{"formula": "the reaction Rh(MeCp)(chd)* → Rh(cyclo[CH2CHCHCHCHCH])(MeCp)* + H* on Rh(211) precovered with 7.3 CO per nm²", "case": "1.78 nm² cell, chd: 1,3-cyclohexadiene", "xc": "r²SCAN+rVV10//rev-vdW-DF2", "remark": "the same calculation in rev-vdW-DF2 missed its lab check on clean surfaces' barriers; the barrier may be too low, as DFT didn't follow the whole path; the slab's lower magnetic state isn't used", "energy barrier for the surface reaction from the adsorbed initial state [eV]": 0.75, "transition-state energy relative to the gas-phase reactant [eV]": -2.15}
{"formula": "SiHF2* dissociation to SiHF* + F* at the (100) surface of iridium", "xc": "r²SCAN+rVV10//rev-vdW-DF2", "remark": "the same calculation in rev-vdW-DF2 missed its lab check; only an estimate, as no saddle converged; further bonds break past the saddle; the top lies below the separated reactants or products", "energy barrier for the surface reaction from the adsorbed initial state [eV]": 0.51}
{"formula": "surface reaction CH3CH(CH3)OH_ads → CH3C(CH3)OH_ads + H_ads on Mo(110) with 5.3 × 10¹⁴ cm⁻² of preadsorbed I", "case": "1.12 nm² of surface per periodic cell", "xc": "optB88-vdW//rev-vdW-DF2", "remark": "the same calculation in rev-vdW-DF2 missed its lab check on clean surfaces' barriers; the layer rearranges into a higher form than its reference, and a lower one may exist", "energy barrier for the surface reaction from the adsorbed initial state [eV]": 1.81, "transition-state energy relative to the gas-phase reactant [eV]": 1.00, "transition-state energy relative to that on the clean surface, both referenced to the gas phase [eV]": 1.13}
{"formula": "reaction CH3OH* → CH3* + OH* on Ru(0001) precovered with 5.9 CH3 per nm²", "case": "1.02 nm² of surface per periodic cell", "xc": "rev-vdW-DF2", "remark": "this method missed its lab check on clean surfaces' barriers", "energy barrier for the surface reaction from the adsorbed initial state [eV]": 1.62, "reverse barrier height, Eb,rev, from products at infinite separation on the surface [eV]": 2.31, "transition-state energy relative to the gas-phase reactant [eV]": 1.16, "transition-state energy relative to that on the clean surface, both referenced to the gas phase [eV]": 0.24}
{"formula": "CF3C(O)CHC(CF2)OH* dissociating to CF2C(O)CHC(CF3)O* + H* on Al/Cu-terminated η2-CuAl(001) (b < c < a)", "xc": "rev-vdW-DF2", "remark": "this method missed its lab check; the surface itself rearranges", "energy barrier for the surface reaction from the adsorbed initial state [eV]": 0.66}
{"formula": "reaction Ni(dmap)2* → Ni(CH3N(CH3)CH2C(CH3)O)(dmap)* + H* on Al/Ni-terminated NiAl(110) precovered with 1.2 dmap per nm²", "case": "1.64 nm² cell, dmap: 1-dimethylamino-2-propoxide", "xc": "rev-vdW-DF2", "remark": "this method missed its lab check on clean surfaces' barriers; the layer has a lower arrangement that the search missed; the search may have missed a lower arrangement of the layer", "energy barrier for the surface reaction from the adsorbed initial state [eV]": 1.43}
{"formula": "the reaction SiHI3* → SiI3* + H* on Mo/Si-terminated tetragonal MoSi2(110)", "xc": "RPBE//rev-vdW-DF2", "remark": "it probably has a faster way to split", "energy barrier for the surface reaction from the adsorbed initial state [eV]": 0.43, "transition-state energy relative to the gas-phase reactant [eV]": -0.99}
{"formula": "elementary reaction Co(CH3N(CH3)CH2CHN(CH3)CH3)Cl2* → CoCl2* + CH3N(CH3)CH2CHN(CH3)CH3* on the Si termination of CoSi2(111)", "xc": "rev-vdW-DF2", "remark": "this method missed its lab check; a bond is so stretched that an adsorbate may be little more than its pieces", "energy barrier for the surface reaction from the adsorbed initial state [eV]": 0.18}
{"formula": "the reaction Ru(EtCp)2* → Ru(cyclo[C(CHCH3)CHCHCHCH])(EtCp)* + H* on Al-terminated RuAl(100) precovered with 14.9 Al per nm²", "case": "1.61 nm² cell", "xc": "RPBE//rev-vdW-DF2", "remark": "the barrier may be too high, as the path starts above the reactants' lowest state; the layer is metastable; only an estimate, as no saddle converged; the reactant is unbound in this method, so this means little", "energy barrier for the surface reaction from the adsorbed initial state [eV]": 1.72}